{"formula": "Ga₆As₅Sb", "sg": "P3m1, trigonal", "xc": "DFT (PBEsol)", "lowest optical phonon at the zone centre (negative if imaginary) [cm⁻¹]": 33.44, "mean lattice thermal conductivity at 300 K [W/(m K)]": 18.73, "lattice thermal conductivity across the c axis at 300 K [W/(m K)]": 21.65, "mean lattice thermal conductivity at 300 K with a single isotope of each element [W/(m K)]": 19.05}
{"formula": "SiF₄", "sg": "I4̄3m, cubic", "case": "6 GPa", "xc": "PET-OMat-S+D3(BJ) (machine-learned potential)", "lowest optical phonon at the zone centre (negative if imaginary) [cm⁻¹]": 202.3}
{"formula": "VGaRu2", "sg": "P4/mmm", "xc": "hybrid DFT (HSE06)", "lowest optical phonon at the zone centre (negative if imaginary) [cm⁻¹]": 137.1}
{"formula": "SrPbHf₂O₆ (strontium lead hafnium oxide)", "sg": "Imm2, orthorhombic", "xc": "PET-OMAD-S (machine-learned potential)", "lowest optical phonon at the zone centre (negative if imaginary) [cm⁻¹]": 38.54}
{"formula": "Co₂NiGe₂ (cobalt nickel germanide)", "sg": "R3m, rhombohedral", "case": "12 GPa", "xc": "MACE-MPA-0 (machine-learned potential)", "lowest optical phonon at the zone centre (negative if imaginary) [cm⁻¹]": 151.6}
{"formula": "Sc₂ZrN₃ (scandium zirconium nitride)", "sg": "Immm, orthorhombic", "case": "[010] axis strained uniaxially by -0.5%", "xc": "hybrid DFT (HSE06)", "lowest optical phonon at the zone centre (negative if imaginary) [cm⁻¹]": 218.1}
{"formula": "RbHI2", "sg": "I4/mcm", "xc": "hybrid DFT (HSE06)", "lowest optical phonon at the zone centre (negative if imaginary) [cm⁻¹]": 23.91}
{"formula": "MgAuZn₂Se₄ (magnesium gold zinc selenide)", "sg": "I4̄2m, tetragonal", "case": "(001) in-plane biaxial strain of +1.2%", "xc": "PET-OMAD-S (machine-learned potential)", "lowest optical phonon at the zone centre (negative if imaginary) [cm⁻¹]": 38.04}
{"formula": "ordered AgBr₀.₅Cl₀.₅", "sg": "Cmmm, orthorhombic", "case": "lattice parameters set to Na₂BrCl values", "xc": "DFT (r2SCAN)", "lowest optical phonon at the zone centre (negative if imaginary) [cm⁻¹]": 21.24, "mean electronic relative permittivity": 3.356, "long-wavelength refractive index (mean over directions)": 1.832}
{"formula": "ordered Mg₀.₅Hg₁.₅La", "sg": "P4/mmm, tetragonal", "xc": "hybrid DFT (HSE06)", "remark": "doubtful: it relaxed to a cell whose proportions differ from the given one's by over 8%", "lowest optical phonon at the zone centre (negative if imaginary) [cm⁻¹]": 38.42}
{"formula": "CoPt3", "sg": "C2/m", "case": "+3.6% biaxial strain in the (001) plane, other dimensions held", "xc": "DFT (PBEsol)", "lowest optical phonon at the zone centre (negative if imaginary) [cm⁻¹]": 71.41}
{"formula": "ordered AlP₀.₅As₀.₅", "sg": "Pmc2₁, orthorhombic", "xc": "DFT (r2SCAN)", "lowest optical phonon at the zone centre (negative if imaginary) [cm⁻¹]": 80.17, "mean lattice thermal conductivity at 300 K [W/(m K)]": 48.98, "mean lattice thermal conductivity at 300 K with a single isotope of each element [W/(m K)]": 48.98}
{"formula": "Ba₃As₂P₄N₈O₆", "sg": "P1̄, triclinic", "case": "+2.4% strain along the [001] axis, no transverse cell relaxation", "xc": "DFT (PBEsol)", "lowest optical phonon at the zone centre (negative if imaginary) [cm⁻¹]": 47.26, "mean electronic relative permittivity": 4.019, "long-wavelength refractive index (mean over directions)": 2.005}
{"formula": "ordered Zn₀.₂₅Cd₀.₇₅Te₀.₇₅Se₀.₂₅", "sg": "R3m, rhombohedral", "xc": "DFT (r2SCAN)", "lowest optical phonon at the zone centre (negative if imaginary) [cm⁻¹]": 37.31}
{"formula": "Sn2Si3C4Ge", "sg": "P3m1", "xc": "PET-MAD-S 1.6 (machine-learned potential)", "lowest optical phonon at the zone centre (negative if imaginary) [cm⁻¹]": 76.53}
{"formula": "intermetallic HfNb₂Mo₃", "sg": "Cmmm, orthorhombic", "case": "lattice parameters set to TiNb₂Mo₃ values", "xc": "DFT (r2SCAN)", "lowest optical phonon at the zone centre (negative if imaginary) [cm⁻¹]": 118.4}